Calculated properties

* KDyS2 (10-14) (R-3m)/barium stannate (100) (Pm-3m): r²SCAN+rVV10 work of separation 2.10 J/m², closest atomic contact across the interface 2.43 Å, interface dipole 0.351 eV